{"compound": "a-SiO2 terminated by OH at an areal density of 4.1 nm⁻²", "system": "band of the symmetric Si-Cl stretch of Cl bonded to Si (one mode per cell) at the reacting site before the step O-H* + O-SiCl3* → (O)2SiCl2* + HCl (earlier: SiCl4 binds at O-H and loses Cl as HCl), 1.5 nm² cell", "method": "PBEsol", "remark": "not checked against measurements; one small patch, and a learned potential made the glass; less sure, as it couples to atoms that were held; rough, from few k-points", "absolute IR intensity A per cell (E ∥ surface, both directions summed) [km/mol]": 52}